Computed values

Q: What does PBE give for a neutral oxygen-site vacancy (V_O) (site 3 of 4) in Mg₄GeSiO₈ in No. 156 (28-atom supercell, elemental reference states)?
A: The formation energy is 5.98 eV.

Task: estimate the optB88-vdW result for a neutral aluminum-site vacancy (V_Al) (site 2 of 4) in TiTaAl₄ in No. 38 (36-atom supercell, elemental reference states) (remark: doubtful: it includes the strain energy of another functional's geometry).
Answer: formation energy 1.44 eV

Q: What does r2SCAN give for a neutral oxygen-site vacancy (V_O) (4-fold site) in monoclinic LiBO₂ (32-atom supercell, elemental reference states) (remark: doubtful: it includes the strain energy of another functional's geometry)?
A: The formation energy is 6.77 eV.

Q: What does PBE+D3(BJ) give for a neutral interstitial hydrogen atom (Hᵢ) in TiSnSSe₃ in No. 156 (24-atom supercell, elemental reference states)?
A: The formation energy is 0.10 eV.